First-principles data

Compound	Symmetry	Functional	Result
SrZnBr4	#88	r2SCAN+rVV10 shifted to the HSE06 gap	n_o(589 nm) 1.93; refractive index n_c at 589 nm 1.90
BiNiTe	#31	r2SCAN	mean Bader basin volume V_Bader of Bi 27.2 Å³; mean Bader basin volume V_Bader of Ni 14.0 Å³; mean Bader basin volume V_Bader of Te 28.9 Å³
NbRhP2	#62	r2SCAN	principal component of the electric field gradient at the niobium site -2.90 ×10²¹ V/m²; Nb-site field-gradient asymmetry parameter 0.42; magnitude of e²qQ/h at the Nb site 22.5 MHz; max. NQR freq. (Nb) 3.69 MHz; principal component of the electric field gradient at the rhodium site -3.90 ×10²¹ V/m²; Rh-site field-gradient asymmetry parameter 0.78
SrFe3(PO4)3	#74	HSE06	calculated direct band gap 1.41 eV
Sc4Co2IrCu	R-3m	r2SCAN	modulus of rigidity (G) 59.3 GPa; elastic modulus 151 GPa; Poisson's ratio 0.27; density 7.01 g/cm³; K 109 GPa; universal anisotropic index 0.01
Nb4Mo3Rh	#47	r2SCAN	principal component of the electric field gradient at the rhodium site 7.55 ×10²¹ V/m²; Rh-site field-gradient asymmetry parameter 0.42
Hf2IrGe	#11	r2SCAN	Hf 5d orbital occupancy per atom 2.9; occupied Hf 5d band center relative to the Fermi level -2.73 eV; Ir 5d orbital occupancy per atom 7.9; occupied Ir 5d band center relative to the Fermi level -3.49 eV; Ge 4s orbital occupancy per atom 1.4; occupied Ge 4s band center relative to the Fermi level -9.32 eV
NaPtUS3	#63	r2SCAN	electron DOS mass m_de 6.8 m_0; N_c at 300 K 4.5e+20 cm^-3; energy offset of the next same-spin conduction band 0.00 eV; m_h* 3.3 m_0; valence band DOS mass 11 m_0; VB effective density of states at 300 K 8.8e+20 cm^-3
Ti5NbPd4	#123	r2SCAN	closest Ti–Pd contact distance 2.71 angstrom; closest Ti–Nb contact distance 2.79 angstrom
Ta3NbGa2C2	P3m1	r2SCAN	orbital-resolved DOS at E_F for Ta 5d (eV⁻¹ per Ta atom) 0.63; orbital-resolved DOS at E_F for Nb 4d (eV⁻¹ per Nb atom) 0.71; orbital-resolved DOS at E_F for Ga 4s (eV⁻¹ per Ga atom) 0.005; orbital-resolved DOS at E_F for Ga 4p (eV⁻¹ per Ga atom) 0.13; orbital-resolved DOS at E_F for C 2p (eV⁻¹ per C atom) 0.063
Tl2Cr2TiSe6	C2/m	r2SCAN+rVV10 shifted to the HSE06 gap	calculated onset–gap separation (E_onset − E_gap) 0.23 eV; photon energy at which the direct absorption coefficient reaches 10 μm⁻¹ 1.28 eV; direct optical absorption coefficient α at λ = 589 nm 27 per μm; ideal solar conversion efficiency of a 0.5 micron thick PV cell without phonon-assisted absorption 22.7 %
CsAlS3	#9	r2SCAN+rVV10	energy separation between the two highest valence bands 0.12 eV
AcTl2O	P4/nmm	r2SCAN+rVV10	ΔE_f -1.71 eV/atom
CaMg14NiO16	#47	r2SCAN+U	principal component of the electric field gradient at the calcium site -4.27 ×10²¹ V/m²; Ca-site field-gradient asymmetry parameter 0.16; magnitude of e²qQ/h at the Ca site 4.21 MHz; max. NQR freq. (Ca) 0.900 MHz; principal component of the electric field gradient at the nickel site -6.27 ×10²¹ V/m²; Ni-site field-gradient asymmetry parameter 0.09
RbPdF5	#74	r2SCAN shifted to the HSE06 gap	calculated onset–gap separation (E_onset − E_gap) 0.78 eV; photon energy at which the direct absorption coefficient reaches 10 μm⁻¹ 2.96 eV; direct optical absorption coefficient α at λ = 589 nm 0.00 per μm; ideal solar conversion efficiency of a 0.5 micron thick PV cell without phonon-assisted absorption 8.8 %
CoRh2Al4	#123	r2SCAN	ρλ along the worst axis 18.9 ×10⁻¹⁶ Ω m²